Calculated properties

According to HSE06 hybrid DFT, Sr2ZrO2S2 in I4/mmm, #139 has an average volume per atom of 19 Å3/atom.